Calculated properties

We ran r2SCAN on Ce₂MnN₃ (space group Immm) and found that its incompressibility is 159 GPa.